Simulation summary

| Compound | System | Functional | Aluminum-27 nuclear quadrupole coupling eQV_zz/h [MHz] | net spin within the atom's Voronoi cell [electrons] |
|---|---|---|---|---|
| corundum (Al₂O₃) | hydrogen-magnesium pair (Hᵢ–Mg_Al), charge +2, spin 1, about C1 symmetry, nucleus: Al with 6 O at 1.83 to 2.00 Å, 3.26 Å from the atom with the most spin | r2SCAN on HSE06 geometries | -2.36 | -0.008 |
| w-AlN | aluminum on the nitrogen site (Al_N), charge 0, spin 1, about C3v symmetry, nucleus: Al with 3 N at 1.90 Å and 1 Al at 2.29 Å, 2.29 Å from the atom with the most spin | DD-PBE0 on HSE06 geometries | -0.13 | -0.008 |